Ba4MgIn2 (R-3m) by DFT-r2SCAN → ε_2^inter(0.5 eV) 33, ε_2^inter(0.75 eV) 21, ε_2^inter(1 eV) 18, ε_2^inter(1.25 eV) 23, ε_2^inter(1.5 eV) 13, ε_2^inter(2 eV) 16
Co2Pt (Cmcm) by DFT-r2SCAN → ε_2^inter(0.5 eV) 55, ε_2^inter(0.75 eV) 49, ε_2^inter(1 eV) 45, ε_2^inter(1.25 eV) 47, ε_2^inter(1.5 eV) 48, ε_2^inter(2 eV) 30